Simulation summary

non-crystalline InGaZnO4, O atom (of a hydroxyl; neighbours Zn at 2.00 Å (which has 5 O), Zn at 2.07 Å (4 O), In at 2.16 Å (6 O); H at 0.994 Å; 0.99 Å from the defect) at interstitial H (charge +1; as a hydroxyl; nearest metals Zn at 2.3 Å, Zn at 2.4 Å, Zn at 2.5 Å, In at 2.5 Å and In at 2.7 Å) | HSE06 ΔSCF on r2SCAN geometries (remark: a learned potential made the glass; without the cell's charged background, about 0.2 eV higher per unit of positive charge) | core-electron binding energy shift ΔCEBE of O 1s from the O mean in the defect-free film 1.12 eV